First-principles data

We ran r2SCAN shifted to the HSE06 gap on BaCaMo₂O₈ (I4̄m2, #119) and found that its onset of direct absorption at 1 per μm is 5.45 eV, its theoretical onset above band gap is 0.13 eV, its onset of direct absorption at 10 per μm is 5.86 eV, its direct absorption at 589 nm is 0.00 per μm and its efficiency of an ideal solar cell 0.5 μm thick by direct absorption is 0.0 %.